| compound | case | functional | remark | result |
|---|---|---|---|---|
| dimerized Si(100) (2×1) with a monolayer of F, one on each dimer atom | surface Si atom (bonded to F and 2 Si, and to N of the adsorbate; 1.3 Å below the adsorbate-free surface's top heavy atom) beside intact adsorbed SiMe3(NMe2), adsorption density 0.85 nm⁻² | PBEsol ΔSCF on r²SCAN+rVV10 geometries | its lab check passed, but had no case like this | core-level Si 2p3/2 binding energy (from the vacuum level of the adsorbate-free surface, calibrated to one measured line) 106.95 eV; core-level Si 2p3/2 binding-energy shift (relative to the substrate's own line) 1.32 eV |
| OH-terminated amorphous SiO2 (4.1 OH nm⁻²) | Si atom (in Cl4HOSi2; bonded to 3 Cl and Si) of the adsorbed product of the step O-Si(SiCl3)Cl2* + H2O → O-Si(SiCl3)Cl(OH)* + HCl (earlier: Si2Cl6 binds at O-H and loses Cl as HCl; SiCl3 = trichlorosilyl), adsorption density 0.69 nm⁻² | r²SCAN ΔSCF on r²SCAN+rVV10 geometries | its lab check passed, but had no case like this; one small patch, and a learned potential made the glass; the surface is metastable, as it has a lower form; the product may have lower forms | core-level Si 2p3/2 binding energy (from the vacuum level of the adsorbate-free surface, calibrated to one measured line) 108.53 eV; core-level Si 2p3/2 binding-energy shift (relative to the substrate's own line) -0.33 eV; initial-state part of the Si 2p3/2 shift (relative to the substrate's own line) 0.30 eV; final-state (screening) part of the Si 2p3/2 shift (relative to the substrate's own line) -0.63 eV |